Computed values

Q: What does HSE12 give for a (100) thin film of SnMgN2 (~9 Å thick ({10-10} of the parent hexagonal lattice))?
A: The electron affinity is 4.04 eV.